Computed values

Calculations on a free-standing (101) film of 10 cation layers cut from polar orthorhombic (Pca21) ZrO2 (polar axis c, bare, faces named by its polarization as cut) with LDA on r2SCAN+rVV10 geometries (remark: not checked against measurements; the film left that phase as it relaxed, and what it became depends on the search) yield a surface excess energy per unit area relative to the parent crystal, averaged over both sides of 1.735 J/m^2, a total energy relative to the bulk m-phase (P21/c) of 441.6 meV per cation and a vacuum-level shift on going from the negatively to the positively polarised face of -0.01 eV.
With ωB97M-V//ωB97X-D3(BJ), we obtain for the ionizing electron–Ga(SiCl3)Cl2 collision in the gas phase that yields the GaCl2 cation, a neutral SiCl3 fragment and 2 free electrons (remark: not checked against measurements) a thermodynamic threshold energy at 0 K of 10.99 eV.
Calculations on H in an interstitial position (H(i)) in m-HfO2 (defect charge +1, conc. 1E20 cm-3, w/o free-carrier scattering, directional avg.) with PBEsol (partly with r2SCAN force constants) + T-matrix and Boltzmann transport (remark: the same calculation in r2SCAN missed its lab check on dopants that give free carriers; the defect's scattering is probably a little low; the host's anharmonic force constants fit less well than usual) yield a lattice thermal conductivity κL at room temperature for a boundary mean free path of 20 nm of 5.13 W m⁻¹ K⁻¹, a lattice thermal conductivity κL at room temperature for a boundary mean free path of 100 nm of 8.05 W m⁻¹ K⁻¹ and a lattice thermal conductivity κL at room temperature for a boundary mean free path of 1000 nm of 11.2 W m⁻¹ K⁻¹.
Calculations on the band of the scissor of NH2 bonded to Ga (mixed with the antisymmetric deformation of NH3 bonded to Ga; the highest in wavenumber of 4 such; one mode per cell) on (3 NH2 + NH3)/GaN(0001) with one adsorbate atop every surface Ga (simulation cell of 1.0 nm²) with r2SCAN+rVV10 (remark: the slab has an unscreened polarization field) yield a relative contribution of the named vibration to the band of 63 %.
Calculations on a Sn dopant on an Al site (Sn(Al)) in θ-CuAl2 with DFT-r2SCAN (remark: not checked against measurements) yield a minimum principal component of the elastic dipole tensor (positive = expansive) of 5.1 eV, an intermediate eigenvalue of the elastic dipole tensor (positive for lattice expansion) of 5.9 eV and a largest eigenvalue of the defect force-dipole tensor (positive when the defect expands the lattice) of 7.8 eV.
Calculations on an O atom (in C5H2F5O2; bonded to H and C, and to Ti of the surface; donating an H bond to O) of reacted hexafluoroacetylacetone (enol) (split into C5H2F5O2 (on Ti) and F (on Ti)) on bare (100) face of TiN (coverage 0.86 × 10¹⁴ cm⁻²) with r2SCAN ΔSCF on r2SCAN+rVV10 geometries (remark: its lab check passed, but had no case like this; other products may be lower) yield an O 1s core-level binding energy (CLBE, Fermi-level reference, aligned to one measured peak) of 534.13 eV.
Calculations on e + NbOCl3 → Cl + NbOCl2+ + 2e (dissociative ionization, gas phase) with CCSD(T)//ωB97X-D3(BJ) (remark: not checked against measurements; some of this molecule's thresholds have a large triples correction) yield a thermodynamic threshold energy at 0 K of 13.12 eV.
Calculations on an O atom (bonded to 2 In, 1 Ga and 1 Zn; 3.92 Å from the defect) at an O vacancy (charge 0; the missing O was bonded to 2 In and 1 Ga; nearest metals Ga at 1.8 Å, In at 1.8 Å, In at 2.7 Å, Ga at 2.9 Å and Zn at 3.3 Å) in amorphous InGaZnO4 of low density (5.53 g/cm³) with LAK on r2SCAN geometries (remark: such values missed their lab check; a learned potential made the glass) yield a nuclear quadrupole coupling constant C_Q of ¹⁷O of 2.09 MHz.